DFT results

[r2SCAN molecular dynamics] rearranged form of amorphous HfO2 with F, then modified (added HF: 0.8 per nm²), recoil ejection of OH from the surface, kick along the outward normal to the group OH as a whole, which has 2 O-Hf bonds to the surface and whose O lies 2.52 Å below the highest atom, 1.19 nm² cell at 0 K, one trajectory after a recoil of 11.13 eV (remark: a learned potential made the glass): maximum displacement magnitude among slab atoms when the OH has just cleared the surface = 1.79 Å